Simulation summary

| formula | symmetry | case | theory | computed Kane energy at the minimum direct band gap [eV] |
|---|---|---|---|---|
| tetragonal tribarium silicate | No. 140 | gap: HSE06, wavelength: 589, thickness: 500 | r2SCAN | 0.00 |
| trigonal BaCoO2 (barium cobalt oxide) | No. 152 | gap: HSE06, wavelength: 589, thickness: 500 | r2SCAN+U | 0.00 |